Simulation summary

compound	system	functional	remark	result
the reaction CH2CHCHO* + O* → CH2CHCO* + OH* on Ru(0001)	-	harmonic transition-state theory on r²SCAN+rVV10//rev-vdW-DF2	the same calculation in rev-vdW-DF2 missed its lab check on barriers	log10 of the forward rate coefficient in s⁻¹ per surface site at 200 °C, for unit coverages of the reactants -1.7; log10 of the forward rate coefficient in s⁻¹ per surface site at 300 °C, for unit coverages of the reactants 0.9; log10 of the forward rate coefficient in s⁻¹ per surface site at 400 °C, for unit coverages of the reactants 2.7; log10 of the site-normalized backward rate constant in s⁻¹ at unit coverages, 300 °C 4.0
Zn(C₂H₅)₂* + MoO₂I₂* → Zn(C₂H₅)₂I* + MoO₂I* on Mo(110)	-	harmonic transition-state theory on rev-vdW-DF2	this method missed its lab check on barriers; only an estimate, as no saddle converged; a reactant or product has no intact minimum	log10 of the forward rate coefficient in s⁻¹ per surface site at 200 °C, for unit coverages of the reactants 1.2; log10 of the forward rate coefficient in s⁻¹ per surface site at 300 °C, for unit coverages of the reactants 3.1; log10 of the forward rate coefficient in s⁻¹ per surface site at 400 °C, for unit coverages of the reactants 4.4
reaction Al(hfac)(CH3)* → Al(CH3)* + hfac* on Rh(211)	hfac: hexafluoroacetylacetonate	harmonic transition-state theory on r²SCAN+rVV10//rev-vdW-DF2	the same calculation in rev-vdW-DF2 missed its lab check on barriers; the slab's lower magnetic state isn't used	log10 of the forward rate constant in s⁻¹ at 200 °C -1.4; log10 of the forward rate constant in s⁻¹ at 300 °C 1.3; log10 of the forward rate constant in s⁻¹ at 400 °C 3.2; log10 of the site-normalized backward rate constant in s⁻¹ at unit coverages, 300 °C 6.9